thortveitite-type Mg$_{2}$As$_{2}$O$_{7}$ in C2/m, no. 12 by r²SCAN+rVV10 => formation enthalpy -2.09 eV/atom
LaPd$_{2}$Bi$_{2}$ in P4/nmm, no. 129 by r²SCAN => formation enthalpy -0.71 eV/atom
Li$_{2}$Ga$_{3}$ in P4/mbm, no. 127 by PBEsol => formation enthalpy -0.19 eV/atom
La2CuZn in Fm-3m by PBEsol => formation enthalpy -0.15 eV/atom
LiPO$_{2}$F$_{2}$ in C2/m, no. 12 by r²SCAN => formation enthalpy -2.70 eV/atom
Li$_{4}$SrAs$_{2}$ in R$\bar{3}$m, no. 166 by r²SCAN+rVV10 => formation enthalpy -1.00 eV/atom
Pb$_{2}$SnGeTe$_{4}$ in Cmmm, no. 65 by r²SCAN+rVV10 => formation enthalpy -0.28 eV/atom
Ca$_{2}$PF in Pmmn, no. 59 by r²SCAN => formation enthalpy -2.41 eV/atom
NaTl2 in P6/mmm by r²SCAN => formation enthalpy -0.10 eV/atom
Sc$_{7}$Zr$_{3}$Si$_{6}$ in P$\bar{6}$2m, no. 189 by r²SCAN => formation enthalpy -0.82 eV/atom
AlHfF$_{7}$ in Cmme, no. 67 by r²SCAN => formation enthalpy -3.95 eV/atom
PdSiTe in Pca2$_{1}$, no. 29 by r²SCAN+rVV10 => formation enthalpy -0.30 eV/atom
AlPaMoO7 in R3m by r²SCAN => formation enthalpy -2.92 eV/atom
BeB$_{2}$ in P6$_{3}$mc, no. 186 by r²SCAN => formation enthalpy -0.05 eV/atom; vs measured: BeB2 (phase not stated): formation enthalpy -15.5 kcal/mol (298 K)
Cs$_{2}$Ga$_{2}$I$_{3}$Br$_{3}$ in R3m, no. 160 by r²SCAN+rVV10 => formation enthalpy -1.24 eV/atom
Cu$_{2}$PtBr$_{6}$ in R$\bar{3}$, no. 148 by r²SCAN+D4 => formation enthalpy -0.37 eV/atom
Mg$_{3}$NiZnSn$_{3}$ in Cm, no. 8 by r²SCAN => formation enthalpy -0.14 eV/atom
GaSeCl in P21/m by r²SCAN+D4 => formation enthalpy -1.00 eV/atom
PbReO$_{4}$I in Pmn2$_{1}$, no. 31 by r²SCAN+rVV10 => formation enthalpy -1.52 eV/atom
SnNbSe$_{2}$ in P6$_{3}$/mmc, no. 194 by r²SCAN+rVV10 => formation enthalpy -0.78 eV/atom
perovskite CsCaH$_{3}$ in Pm$\bar{3}$m, no. 221 by r²SCAN+rVV10 => formation enthalpy -0.54 eV/atom
Tl$_{2}$MoO$_{4}$ in P2$_{1}$2$_{1}$2$_{1}$, no. 19 by r²SCAN+rVV10 => formation enthalpy -1.67 eV/atom
PbBi$_{6}$Te$_{10}$ in R$\bar{3}$m, no. 166 by HSE06+D3 => formation enthalpy -0.28 eV/atom; vs measured: formation enthalpy -333 kJ/mol (298 K)
RbIrGe in P4/nmm, no. 129 by vdW-DF3-opt2 => formation enthalpy -0.26 eV/atom